La-substituted Pbca ZrO2 (antipolar orthorhombic), La/(all cations) = 6.25%, compensating O vacancy site fraction = 1.56%, Zr30La2O63 SQS supercell, one configuration, matched to the polar phase's (001) plane at 0% biaxial strain, own lowest-energy orientation
functional: r²SCAN+rVV10
effective CN of La: 6.6
d_mean(La), bond length: 2.396 angstrom
effective CN of Zr: 6.7
d_mean(Zr), bond length: 2.151 angstrom
effective CN of O: 3.4
d_mean(O), bond length: 2.155 angstrom